Simulation summary

formula; system; functional; remark; segregation energy relative to a substitutional site in bulk Ir (negative = favorable segregation) [eV]
Ge impurity at the Σ5 (210)[001] symmetric tilt grain boundary in face-centered cubic Ir; Ir substitutional site, 1.2 Å off the boundary plane, 1 solute/0.83 nm²; r²SCAN; this method missed its lab check; -1.25